## rhombohedral AcCsS2 (space group R-3m)
HLE17 results
calculated band gap: 3.68 eV

## tetragonal Mo2PtTi3 (110) (space group P4/mmm), 8.9 Å thick layer
BEEF-vdW results
work function: 4.51 eV

## hexagonal Ba3CaGa3 (space group P6_3/mmc), neutral calcium vacancy (V_Ca), 42-atom cell, μi = μi(pure element)
DFT-PBEsol results
formation energy: 0.75 eV

## trigonal Cd2MgS3 (10-10) (space group P-3m1), 6.5 Å thick layer
DFT-HSE06 results
calculated smallest direct gap: 1.679 eV

## monoclinic Ge4Si3Sn5 (space group Pm), neutral germanium vacancy (V_Ge) (next to 2 Si and 2 Sn), 24-atom cell, μi = μi(pure element)
DFT (LDA) results
remark: doubtful: it includes the strain energy of another functional's geometry
formation energy: 1.48 eV

## triclinic Br2PdSe6 (space group P-1), sulfur incorporated on the bromine sublattice (S_Br), on 1 of 6 sublattice sites
MACE-MPA-0+D3(BJ) (machine-learned potential) results
substitution energy: 1.22 eV

## orthorhombic Ag2BaS4V (space group I222)
DFT-r2SCAN results
net magnetic moment: 0.13 μB/atom

## Sr2GdO4 (space group Pbam), (100) surface, 12.2 Å film
DFT-PBEsol results
surface energy: 1.22 J/m2

## Y4BiAs2Se (space group P2/m), Lu substituting for Y (next to 3 As, 2 Bi and 1 Se), 1 in 16
DFT-HSE06 results
substitution energy: 0.33 eV

## tetragonal AgCl6Cs2In (space group I4/mmm), tellurium incorporated on the chlorine sublattice (Te_Cl), on 1 of 18 sublattice sites
CAM-B3LYP results
calculated widest gap near the Fermi level: 0.762 eV
calculated gap between filled and empty levels: 0.000 eV
net spin moment of the cell: 1 μB
largest spin moment on one atom: 0.675 μB

## monoclinic Au11BaZn (space group C2/m), indium incorporated on the gold sublattice (In_Au) (next to 8 Au and 2 Zn), with 9.09% indium
DFT-r2SCAN results
density of states within about 0.4 eV of the Fermi level: 0.240 states/eV per atom

## LuMg2 Laves phase (10-10), 5.1 Å thick layer
DFT-HSE06 results
remark: doubtful: it includes the strain energy of another functional's geometry
surface energy: 0.95 J/m2

## monoclinic Br2I2LiMnNa (space group C2)
TASK results
net magnetic moment: 0.71 μB/atom

## NiCu5Al6 (space group Cmmm)
DFT-PBEsol results
remark: without LO-TO splitting
highest zone-center phonon frequency: 360 cm-1

## triclinic ordered PtSe1.8Te0.2 (space group P1), neutral antisite platinum on the selenium sublattice (Pt_Se) (site 7 of 9), 30-atom cell, μi = μi(pure element)
r²SCAN+rVV10 results
formation energy: 1.23 eV

## AlB2-type B2Ta
MACE-MPA-0 (machine-learned potential) results
elastic constant C44: 287.4 GPa
Poisson's ratio (Hill average): 0.147
longitudinal speed of sound in a polycrystal: 6.641 km/s
transverse speed of sound in a polycrystal: 4.271 km/s
elastic Debye temperature: 665.8 K
experiment: Debye temperature = 545 K